{"compound": "tetragonal Rh₂CoSb", "method": "r2SCAN with spin-orbit coupling, self-consistent", "self-consistent anisotropy constant K in r2SCAN [MJ/m³]": 0.91, "self-consistent anisotropy energy per magnetic atom in r2SCAN [meV]": 0.331}
{"compound": "Mn₃CuPo₄", "space_group": "I-42m, tetragonal", "method": "r2SCAN with spin-orbit coupling, self-consistent", "self-consistent anisotropy constant K in r2SCAN [MJ/m³]": -0.24, "self-consistent anisotropy energy per magnetic atom in r2SCAN [meV]": -0.132}
{"compound": "Mn₄AsPo₃", "space_group": "P-6m2, hexagonal", "method": "r2SCAN with spin-orbit coupling, self-consistent", "self-consistent anisotropy constant K in r2SCAN [MJ/m³]": 0.89, "self-consistent anisotropy energy per magnetic atom in r2SCAN [meV]": 0.268}
{"compound": "Fe₄Co₄C", "space_group": "I4/mmm, tetragonal", "method": "r2SCAN with spin-orbit coupling, self-consistent", "self-consistent anisotropy constant K in r2SCAN [MJ/m³]": 0.14, "self-consistent anisotropy energy per magnetic atom in r2SCAN [meV]": 0.011}